strained cells' levels (r2SCAN, without spin-orbit coupling) predicts that orthorhombic CZGeS has a conduction-band deformation potential of 6.3 eV.

strained cells' levels (r2SCAN, without spin-orbit coupling) gives orthorhombic lanthanum indium oxide a conduction-band deformation potential of 7.4 eV.

strained cells' levels (r2SCAN, without spin-orbit coupling) gives ZnMg<sub>2</sub>SeS<sub>2</sub> (space group Cmc2<sub>1</sub>, orthorhombic) a conduction-band deformation potential of 4.4 eV.

strained cells' levels (r2SCAN, without spin-orbit coupling) gives BiAsTe<sub>3</sub> (space group P2<sub>1</sub>/m, monoclinic) a conduction-band deformation potential of 1.6 eV.

strained cells' levels (r2SCAN, without spin-orbit coupling) predicts that CuPbAsO<sub>4</sub> (space group P2/c, monoclinic) (temperature: 600, bands: hse06, carriers: electrons, doping: 19) has a conduction-band deformation potential of 1.9 eV.

strained cells' levels (r2SCAN, without spin-orbit coupling) gives changchengite (IrBiS) a conduction-band deformation potential of 4.5 eV.

strained cells' levels (r2SCAN, without spin-orbit coupling) gives Al2BiP (space group I-42d) a conduction-band deformation potential of 2.4 eV.

strained cells' levels (r2SCAN, without spin-orbit coupling) predicts that BaP<sub>4</sub>Te<sub>2</sub> (space group Pnma, orthorhombic) has a conduction-band deformation potential of 2.1 eV.

strained cells' levels (r2SCAN, without spin-orbit coupling) gives ordered Mg<sub>0.5</sub>Hg<sub>0.5</sub>S (space group P-4m2, tetragonal) a conduction-band deformation potential of 3.2 eV.

strained cells' levels (r2SCAN, without spin-orbit coupling) gives zinc-blende ZnS (space group F-43m) (temperature: 600, bands: hse06, carriers: electrons, doping: 19) a conduction-band deformation potential of 6.9 eV.

strained cells' levels (r2SCAN, without spin-orbit coupling) gives ordered Cd<sub>0.8</sub>Zn<sub>0.2</sub>Se (space group I-4, tetragonal) (temperature: 900, bands: hse06, carriers: electrons, doping: 19) a conduction-band deformation potential of 4.4 eV.

strained cells' levels (r2SCAN, without spin-orbit coupling) predicts that In<sub>2</sub>ZnCu<sub>2</sub>S<sub>5</sub> (space group Cm, monoclinic) has a conduction-band deformation potential of 5.0 eV.

strained cells' levels (r2SCAN, without spin-orbit coupling) gives Sb<sub>2</sub>AsS<sub>2</sub> (space group C2/m, monoclinic) a conduction-band deformation potential of 4.9 eV.

strained cells' levels (r2SCAN, without spin-orbit coupling) gives Ga<sub>2</sub>AgNaO<sub>4</sub> (space group P-3m1, trigonal) (temperature: 900, bands: hse06, carriers: electrons, doping: 19) a conduction-band deformation potential of 5.4 eV.

strained cells' levels (r2SCAN, without spin-orbit coupling) predicts that CdZn4Se5 (space group I-4) (temperature: 900, bands: hse06, carriers: electrons, doping: 19) has a conduction-band deformation potential of 5.8 eV.

strained cells' levels (r2SCAN, without spin-orbit coupling) gives Zn2Te3O8 (space group C2/c) a conduction-band deformation potential of 1.4 eV.